crystal, space group, theory, refractive index (RI), birefringence magnitude, measured
K3 O12 Sc2 V3, C2/c, "r²SCAN, of the electrons alone, at long wavelengths", 1.858, 0.058, -
Mg1 O3 Th1, Pnma, "r²SCAN, of the electrons alone, at long wavelengths", 2.065, 0.030, -
Al1 C2 Li1 N4, C2/c, "r²SCAN, of the electrons alone, at long wavelengths", 1.861, 0.542, -
Ba1 F4 Zn1, Cmc2₁, "r²SCAN, of the electrons alone, at long wavelengths", 1.552, 0.032, "refractive index = 1.499 (at 1060 nm, least principal value)"
BiPaO4, I41/amd, "r²SCAN, of the electrons alone, at long wavelengths", 2.530, 0.044, -
Na2Ti3O7, P21/m, "r²SCAN, of the electrons alone, at long wavelengths", 2.045, 0.266, -
Br1 F2 I1 Ra2, P4mm, "r²SCAN, of the electrons alone, at long wavelengths", 1.785, 0.025, -
F3 Pb1 Rb1, R3c, "r²SCAN, of the electrons alone, at long wavelengths", 1.625, 0.001, -
F5 Hf1 K1, C2/c, "r²SCAN, of the electrons alone, at long wavelengths", 1.430, 0.024, -
Li2 N2 Zr1, P-3m1, "r²SCAN, of the electrons alone, at long wavelengths", 2.610, 0.549, -
O5 P1 Ta1, Ama2, "r²SCAN, of the electrons alone, at long wavelengths", 1.957, 0.099, -
Cd1 Ge1 Li2 O4, I-42m, "r²SCAN, of the electrons alone, at long wavelengths", 1.842, 0.060, -
Cl1 Tl1, Pm-3m, "r²SCAN, of the electrons alone, at long wavelengths", 2.221, 0.000, "refractive index = 2.223 (at 650 nm, 298 K)"
B1 O3 Rh1, R-3c, "r²SCAN, of the electrons alone", 2.628, 0.130, -
Br2 Ca1 H12 Sr6, P-6, "r²SCAN, of the electrons alone, at long wavelengths", 1.954, 0.015, -
Ce1 N6 Sr2 Ta2, I4/mmm, "r²SCAN, of the electrons alone, at long wavelengths", 2.953, 0.407, -